Simulation summary

formula, space group, case, observed, functional, calculated E_gap [eV]
orthorhombic H5NBr2, Imm2, in the H5NCl2 lattice, -, PBEsol+D3(BJ), 5.01
PtCu3, Pm-3m, +1% uniaxial strain along [110], "unstrained PtCu3 (ordered L1_2, Pm-3m): band gap 0 eV (metallic, no gap)", HSE06, 0.00